r2SCAN+DMFT on the frontier bands at 600 K gives Lu2Ru2O7 (space group Fd-3m) (bands: r2scan, kelvin: 600) an instantaneous local moment along one axis by DMFT on the frontier bands of 1.97 μB.

r2SCAN+DMFT on the frontier bands at 600 K gives GdVO3 (space group Pnma) (bands: r2scan, kelvin: 600) an instantaneous local moment along one axis by DMFT on the frontier bands of 1.99 μB.

r2SCAN+DMFT on the frontier bands at 300 K predicts that bilayer Ruddlesden-Popper Sr$_3$Mo$_2$O$_7$ (bands: r2scan, kelvin: 300) has an instantaneous local moment along one axis by DMFT on the frontier bands of 1.55 μB.

r2SCAN+DMFT on the frontier bands at 600 K predicts that GdTiO$_3$ (space group Pnma) (bands: r2scan, kelvin: 600) has an instantaneous local moment along one axis by DMFT on the frontier bands of 1 μB.